When Sc2Ta3Ge4 (P21/c, No. 14) is calculated with DFT (r2SCAN), the Bader partial charge averaged over Sc sites is 1.50 e, the Bader partial charge averaged over Ta sites is 0.78 e and the Bader partial charge averaged over Ge sites is -1.34 e.

When NbCuZnGa (Pmmm, No. 47) is calculated with DFT (r2SCAN), the unscreened intraband plasma energy is 4.49 eV, the smallest principal value of unscreened ħω_p is 3.93 eV, the energy of the lowest plasmon mode is 15.94 eV, the solar absorptance at zero transmittance is 52 %, the VLT (10 nm film) is 33 % and the width of the hyperbolic frequency range is 0.00 eV.